When the gas-phase reaction Ge(NMe2)2(OH)2 → Ge(NMe2)(OH)2 + NMe2 is calculated with a collision-limit estimate on ωB97M(2)//PBE0-D3(BJ) (remark: not checked against measurements), the log10 k$_∞$ (s⁻¹), upper bound, 200 °C is -14.7, the log10 k$_∞$ (s⁻¹), upper bound, 300 °C is -8.6 and the log10 k$_∞$ (s⁻¹), upper bound, 400 °C is -4.3. We ran a collision-limit estimate on PBE0-D3(BJ) on the gas-phase reaction SnH2(CO) → SnH2 + CO (remark: not checked against measurements) and found that its log10 k$_∞$ (s⁻¹), upper bound, 200 °C is 10.0, its log10 k$_∞$ (s⁻¹), upper bound, 300 °C is 11.0 and its log10 k$_∞$ (s⁻¹), upper bound, 400 °C is 11.7. We ran a collision-limit estimate on ωB97M(2)//PBE0-D3(BJ) on the gas-phase reaction SeMeCl → SeMe + Cl (remark: not checked against measurements) and found that its log10 k$_∞$ (s⁻¹), upper bound, 200 °C is -12.5, its log10 k$_∞$ (s⁻¹), upper bound, 300 °C is -7.5 and its log10 k$_∞$ (s⁻¹), upper bound, 400 °C is -4.0. We ran a collision-limit estimate on ωB97M(2)//PBE0-D3(BJ) on the gas-phase reaction BCl(NMe2)2 → B(NMe2)2 + Cl (remark: not checked against measurements) and found that its log10 k$_∞$ (s⁻¹), upper bound, 200 °C is -38.9, its log10 k$_∞$ (s⁻¹), upper bound, 300 °C is -29.1 and its log10 k$_∞$ (s⁻¹), upper bound, 400 °C is -22.2. When the gas-phase reaction Ta(CF3)F4 → Ta(CF3)F3 + F is calculated with a collision-limit estimate on r2SCAN-D4//PBE0-D3(BJ) (remark: not checked against measurements), the log10 k$_∞$ (s⁻¹), upper bound, 200 °C is -46.8, the log10 k$_∞$ (s⁻¹), upper bound, 300 °C is -35.6 and the log10 k$_∞$ (s⁻¹), upper bound, 400 °C is -27.7. We ran a collision-limit estimate on ωB97M(2)//PBE0-D3(BJ) on the gas-phase reaction Ba(thd)2 → Ba(thd) + thd (thd: 2,2,6,6-tetramethyl-3,5-heptanedionato) (remark: not checked against measurements) and found that its log10 k$_∞$ (s⁻¹), upper bound, 200 °C is -31.6, its log10 k$_∞$ (s⁻¹), upper bound, 300 °C is -22.4 and its log10 k$_∞$ (s⁻¹), upper bound, 400 °C is -15.9. When the gas-phase reaction MoF4(OH) → MoF4 + OH is calculated with a collision-limit estimate on r2SCAN-D4//PBE0-D3(BJ) (remark: not checked against measurements), the log10 k$_∞$ (s⁻¹), upper bound, 200 °C is -20.9, the log10 k$_∞$ (s⁻¹), upper bound, 300 °C is -14.2 and the log10 k$_∞$ (s⁻¹), upper bound, 400 °C is -9.4. We ran a collision-limit estimate on PBE0-D3(BJ) on the gas-phase reaction Mg(acac)2(NCMe) → Mg(acac)2 + MeCN (NCMe: acetonitrile, acac: acetylacetonato) (remark: not checked against measurements; at the collision or kT/h limit) and found that its log10 k$_∞$ (s⁻¹), upper bound, 200 °C is 13.0. We ran a collision-limit estimate on PBE0-D3(BJ) on the gas-phase reaction MoI3 → MoI2 + I (remark: not checked against measurements) and found that its log10 k$_∞$ (s⁻¹), upper bound, 200 °C is -10.6, its log10 k$_∞$ (s⁻¹), upper bound, 300 °C is -5.8 and its log10 k$_∞$ (s⁻¹), upper bound, 400 °C is -2.4. When the gas-phase reaction TiF4(OMe2) → TiF4 + Me2O is calculated with a collision-limit estimate on PBE0-D3(BJ) (remark: not checked against measurements), the log10 k$_∞$ (s⁻¹), upper bound, 200 °C is 11.5 and the log10 k$_∞$ (s⁻¹), upper bound, 300 °C is 12.5. We ran a collision-limit estimate on ωB97M-V//PBE0-D3(BJ) on the gas-phase reaction ZnMe(NiPr2) → ZnMe + NiPr2 (remark: not checked against measurements; unsure, as CCSD(T) disagrees) and found that its log10 k$_∞$ (s⁻¹), upper bound, 200 °C is -14.6, its log10 k$_∞$ (s⁻¹), upper bound, 300 °C is -8.8 and its log10 k$_∞$ (s⁻¹), upper bound, 400 °C is -4.7. We ran a collision-limit estimate on ωB97M-V//PBE0-D3(BJ) on the gas-phase reaction CBr2 → CBr + Br (remark: not checked against measurements) and found that its log10 k$_∞$ (s⁻¹), upper bound, 200 °C is -12.0, its log10 k$_∞$ (s⁻¹), upper bound, 300 °C is -7.1 and its log10 k$_∞$ (s⁻¹), upper bound, 400 °C is -3.7.